{"formula": "CaBiCoO5", "sg": "P21/c", "xc": "HSE06", "calculated band gap [eV]": 2.53}